Simulation summary

1. Hg2 In2 Sr1 (I4/mmm): r2SCAN meta-GGA atomic volume 27 Å3/atom
2. La1 Ni2 P1 Sn1, (100) surface slab, roughly 11 angstroms thick, using the ordered phase's crystallographic axes, outermost lanthanum atoms replaced by yttrium: DFT (PBEsol) E_vac − E_F 4.2 eV
3. Al2 Ga1 Mn1 (P4_2/mnm): r2SCAN meta-GGA magnetization M 0.2 μ_B/atom
4. Be1 Hg1 Te3 Zn1 (Imm2), (010) surface, film thickness 6.4 Å: PET-OMat-S+D3(BJ) (machine-learned potential) surface energy 0.4 J/m²
5. Hf4 Mg1 Zr5 (P4/mmm), (101) surface, film thickness 9.3 Å: HSE06 hybrid DFT computed electronic band gap 0.0 eV
6. CsCl-type uranium arsenide: HSEsol computed electronic band gap 0.0 eV; vs lab value: UAs (Fm-3m): band gap = 0 eV (a metal, no gap)
7. Ga4 La2 Pd3 Sn1 (P-4m2), neutral H at an interstitial site (H(i)), supercell of 30 atoms: HSE06 hybrid DFT near-Fermi-level density of states (DOS, window half-width ≈ 0.4 eV) 0.401 states/eV per atom
8. Ir2 Sn1 (Pnma): vdW-DF3-opt2 (remark: doubtful: it includes the strain energy of another functional's geometry) heat of formation 0.0 eV/atom
9. Au1 Sb1 (Fm-3m), (110) surface, film thickness 6.0 Å: BEEF-vdW (remark: doubtful) E_vac − E_F 4.7 eV
10. Ge3 Ni2 Sc1 (I4/mmm), (001) surface, film thickness 11.9 Å: HSE06 hybrid DFT computed electronic band gap 0.0 eV
11. Ba2AgZn3Sn4 (P-4m2), neutral Ba interstitial, 30-atom cell: r2SCAN meta-GGA maximum atomic displacement in the host lattice 2.567 Å
12. BiGaTeO6 (P312): SevenNet-l3i5 (machine-learned potential) (remark: without LO-TO splitting) highest optical phonon frequency at Γ 667 cm-1
13. Ag1 Au2 Mg2 Sc2 Zn1 (P-4m2), neutral Sc antisite on the Ag site (Sc(Ag)), supercell of 32 atoms: HSE06 hybrid DFT near-Fermi-level density of states (DOS, window half-width ≈ 0.4 eV) 0.432 states/eV per atom
14. Au3 Bi1 Ga4 Sr2 (C222), Cd on the Au site (Cd(Au)) (5-fold site), 1/9 substitution: HSE06 hybrid DFT near-Fermi-level density of states (DOS, window half-width ≈ 0.4 eV) 0.316 states/eV per atom
15. Ge1 In1 Mg2 Sr1 (I4mm), (100) surface, film thickness 6.8 Å: HSEsol near-Fermi-level density of states (DOS, window half-width ≈ 0.2 eV) 0.353 states/eV per atom
16. Pt3Ni5GeSi3 (Pm), neutral Si vacancy (next to 6 Ni and 3 Pt), 24-atom cell: r2SCAN meta-GGA mean radial shift ⟨Δr⟩ of the defect's first neighbours (negative if inward) -0.075 Å, maximum atomic displacement in the host lattice 1.698 Å